Computed values

According to rev-vdW-DF2//r2SCAN+rVV10, the reaction N-TiCl3* + H → N-TiCl2* + HCl (ligand's removal by a hydrogen atom; following N-H* + TiCl4 → N-TiCl3* + HCl; the grafted Ti is bonded to one N and two NH of the surface) on TiN(111), with a full layer of NH in the places of the next N (0.93 nm² cell) (remark: not checked against measurements) has an activation barrier relative to the adsorbed state of -0.06 eV, a transition-state energy relative to the separated reactants of -0.22 eV, an activation energy of the reverse reaction starting from the adsorbed products of 1.96 eV and a max(Ej − Ei) over all states i and later states j of the reaction path, including the desorbed state of 0.43 eV.
According to rev-vdW-DF2//r2SCAN+rVV10, the reaction SbH* → Sb* + H* (decomposition of an adsorbed fragment; the group's H moves to a surface Ge atom that is two bonds from its site) bridging the two atoms of one dimer (Ge and Ge) on Ge(001)-(2×1) with no spectator adsorbates around the reaction site (slab model with a 2.56 nm² lateral cell) (remark: r2SCAN+rVV10 missed its lab check on barriers) has a forward reaction barrier, Ea,fwd of 0.75 eV and a backward reaction barrier of 0.62 eV.
At the HSE06-D3(BJ)//r2SCAN+rVV10 with a CCSD(T) cluster correction level, the reaction O-InMe2* + H2Se → O-InMe(SeH)* + CH4 (co-reactant's ligand exchange; following O-H* + InMe3 → O-InMe2* + CH4; the grafted In is bonded to one O and one OH of the surface) on α-cristobalite SiO2(101) slab with 4.9 single Si–OH groups per square nanometer of surface (simulation box cross-sectional area: 1.63 nm2) (remark: r2SCAN+rVV10 missed its lab check on barriers) shows an energy barrier relative to the adsorbed reactants of 0.94 eV, a transition-state energy relative to the separated reactants of 0.51 eV and an Ea,rev (from adsorbed products) of 2.08 eV.
According to HSE06-D3(BJ)//r2SCAN+rVV10, the etch step (*N)2(*NH)Si(OH) + HF(g) + NH3(g) → (*N)2SiF(OH)···*NH2 + NH3(g) (HF adding across the Si-N back bond (to *NH), with NH3 as the proton's relay) on β-Si3N4(0001) with 6.0 OH and 6.0 NH per nm² (1.50 nm² cell) (remark: r2SCAN+rVV10 missed its lab check on barriers; a higher saddle may lie on the way; a lower path may exist; a proton is already shared or passed in the adsorbed state; the saddle covers only a later part of the step; the surface is metastable, as it has a lower form) has an activation barrier relative to the adsorbed reactants of 1.63 eV and a max(E_later − E_earlier) over all pairs of states on the reaction pathway, desorption included of 1.94 eV.
At the rev-vdW-DF2//r2SCAN+rVV10 level, the reaction SiCl3* → SiCl2* + Cl* (further dissociation; following Si2Cl6 → SiCl3* + SiCl3*; the grafted Si is bonded to one O of the surface; SiCl3 = trichlorosilyl) on uncovered (0001) face of alpha-phase Al2O3 (slab model with a 1.37 nm² lateral cell) (remark: not checked against measurements) shows an activation energy relative to the initial point of the path of 0.10 eV and a backward reaction barrier of 0.00 eV.
According to r2SCAN+rVV10, the reaction N2H4 → NHNH2* + H* (dissociative adsorption) on pristine amorphous InGaZnO4 (simulation box cross-sectional area: 1.16 nm2) (remark: this method missed its lab check on barriers; a lower path may exist; one patch of a glass that a learned potential made) has an energy barrier relative to the adsorbed reactants of 1.02 eV, a transition-state energy relative to the separated reactants of -1.16 eV and a ΔE‡_rev of 0.26 eV.
At the RPBE//r2SCAN+rVV10 level, the ligand transfer F* + Al(CH3)3 → CH3* + AlF(CH3)2, which hands CH3 to a top Y atom (originally bonded to 3 O and 3 F) on bixbyite-structure Y2O3(111) fluorinated to 3.1 F per nm² (periodic surface cell, 1.94 nm² in area) (remark: r2SCAN+rVV10 missed its lab check on barriers; a higher saddle may lie on the way; a lower path may exist; the barrier may be largely the molecule's release from another site; the reagent may bind far more strongly at the surface's O; the saddle may be that of another motion) shows an activation barrier relative to the adsorbed state of 1.85 eV and a largest cumulative energy rise from any state to a later one on the reaction and desorption pathway of 1.85 eV.
At the RPBE//r2SCAN+rVV10 level, the reaction Si-H* + InMe3 → Si-InMe2* + CH4 (ligand exchange on a hydrogen-ended surface) on Si(110), with one H on each top Si atom (1.25 nm² cell) (remark: not checked against measurements) shows an energy barrier relative to the adsorbed reactants of 1.38 eV, a transition-state energy relative to the separated reactants of 1.60 eV, an Ea,rev (from adsorbed products) of 2.23 eV and an overall barrier Eb (biggest climb from any state to a downstream state, up to and including desorption) of 1.60 eV.